Calculated properties

[r²SCAN-D4//ωB97X-D3(BJ)] gaseous RuO2(OH), name: hydroxodioxoruthenium (remark: not checked against measurements): AIE = 9.86 eV, electron affinity (vertical) = 2.10 eV, electron affinity E(optimized neutral) − E(optimized anion) = 2.53 eV, negative-ion vertical detachment energy = 2.67 eV
[B2GP-PLYP-D3(BJ)//ωB97X-D3(BJ)] gaseous TiCl4, name: titanium tetrachloride (remark: not checked against measurements): AIE = 11.29 eV, electron affinity (vertical) = 2.07 eV, electron affinity E(optimized neutral) − E(optimized anion) = 2.64 eV, negative-ion vertical detachment energy = 3.03 eV
[ωB97M-V//ωB97X-D3(BJ)] gaseous CF3SO3 (remark: not checked against measurements): first adiabatic ionization energy (cation relaxes to a rearranged structure) = 8.43 eV
[ωB97M-V//ωB97X-D3(BJ)] gaseous SiH3CHCH2SiH3 (remark: not checked against measurements): AIE = 6.91 eV
[ωB97M-V//ωB97X-D3(BJ)] gaseous La(SMe)2, name: bis(methanethiolato)lanthanum (remark: not checked against measurements): AIE = 5.17 eV
[ωB97M-V//ωB97X-D3(BJ)] gaseous GeCl2(O2CH), name: dichloro(formato)germanium (remark: not checked against measurements): AIE = 7.58 eV
[ωB97M-V//ωB97X-D3(BJ)] gaseous W(CO)3(CNMe), name: tricarbonyl(methyl isocyanide)tungsten (remark: not checked against measurements): AIE = 6.91 eV
[r²SCAN-D4//ωB97X-D3(BJ)] gaseous C2F5, name: pentafluoroethyl radical: AIE = 9.31 eV
[ωB97M-V//ωB97X-D3(BJ)] gaseous GeO, name: germanium monoxide (remark: not checked against measurements; unsure, as CCSD(T) disagrees): AIE = 10.70 eV
[B2GP-PLYP-D3(BJ)//ωB97X-D3(BJ)] gaseous RuBr2, name: ruthenium dibromide (remark: not checked against measurements; a ground state's spin is unsure): AIE = 9.21 eV
[ωB97M-V//ωB97X-D3(BJ)] gaseous SnMe2(SMe), name: (methanethiolato)dimethyltin (remark: not checked against measurements): AIE = 6.32 eV
[B2GP-PLYP-D3(BJ)//ωB97X-D3(BJ)] gaseous InCl2(OtBu), name: (tert-butoxo)dichloroindium (remark: not checked against measurements; the ion is at best metastable): AIE = 9.29 eV